| Compound | Case | Method | Remark | d_min(Ta_ads-Ta_surf) [angstrom] | d_min(Ta–Al), adsorbate Ta to surface Al [angstrom] |
|---|---|---|---|---|---|
| atomic Ta adsorbed on Al-terminated Al3Ta(110) precovered with 6.5 Al per nm² | 1.4 nm² cell | rev-vdW-DF2 | an adsorbed state may be short-lived | 2.56 | 2.70 |